At the r2SCAN+rVV10 level, the band of the bend of OH bonded to Ga (mixed with the bend of OH bonded to two Zn; one mode per cell) at the reacting site before the step O-H* + O-SiH3* → (O)2SiH2* + H2 (earlier: SiH3(NiPr2) binds at O-H and loses NiPr2 as HNiPr2) on OH-terminated amorphous InGaZnO4 (6.9 OH nm⁻²) (computational cell 1.2 nm² in area) (remark: such values missed their lab check in r2SCAN+rVV10; one small patch, and a learned potential made the glass) shows a wave number (harmonic) of 815 cm⁻¹.
At the rev-vdW-DF2 level, the band of the twist of CH2 bonded to C and N (mixed with the twist of CH2 bonded to two C; the lower in wavenumber of 2 such; one mode per cell) at the reacting site after the step O-H* + SiMe3(NC4H8) → O-SiMe2(NC4H8)* + CH4 on α-cristobalite SiO2(101) with a single-silanol density of 4.9 nm⁻² (computational cell 1.6 nm² in area) (remark: such values missed their lab check in r2SCAN+rVV10; the product may have lower forms) shows a wave number (harmonic) of 1191 cm⁻¹.
According to rev-vdW-DF2, the band of the Si-C stretch of CH3 bonded to Si (one mode per cell) at the reacting site after the step SiH3CH3(g) → SiH2CH3* + H* (at the two atoms of one dimer (bare Si and bare Ge)) on clean Si(001)-2×1 (2.4 nm² cell) (remark: the product may have lower forms) has a wave number (harmonic) of 687 cm⁻¹.